Calculated properties

GaBr2 (C2/m, no. 12); HSE06 hybrid DFT; average electron effective mass: 0.39 m_e
Rb2GeBr2I2 (I4/mmm, no. 139), -1% biaxial strain in the (001) plane; GGA-PBEsol; average electron effective mass: 0.15 m_e
R-Nb2O5; r2SCAN meta-GGA; average electron effective mass: 0.66 m_e [measured: Nb2O5 (phase not stated): electron mass = 3 m_e (density-of-states)]
SrTa2O6 (C2/m, no. 12), +1.5% biaxial strain in the (100) plane; GLLB-SC; average electron effective mass: 1.43 m_e
CdGa2O4 spinel, at 4 GPa; OFR2; average electron effective mass: 0.21 m_e
LaZnPO (R-3m); HSE06 hybrid DFT; average electron effective mass: 0.28 m_e
CsRbLa2O4 (P-6m2, no. 187); rMGGAC; average electron effective mass: 0.64 m_e
orthorhombic SnSe (Pnma, no. 62), +2.25% shear strain between [100] and [001]; r²SCAN+rVV10; average electron effective mass: 0.22 m_e
NiPtO3 (R-3, no. 148); GGA-PBEsol (remark: doubtful); average electron effective mass: 2.74 m_e
CdHg2ZnS4 (Ama2, no. 40); GGA-PBEsol (remark: doubtful: the gap is so narrow that the bands may be inverted); average electron effective mass: 0.04 m_e
C12H8AgN5O3 (C2, no. 5); r²SCAN+rVV10; average electron effective mass: 2.37 m_e
Al2TeO6 (P-31m), +3% biaxial strain in the (11-20) plane; DFT-LDA; average electron effective mass: 0.29 m_e